PBEsol+U run on Ra2ZrTiO6 (Fm-3m) (remark: doubtful: it includes the strain energy of another functional's geometry) finished: energy relative to the composition-weighted average of RaTiO3 and RaZrO3 in their Pm-3m forms = -7.619 meV/atom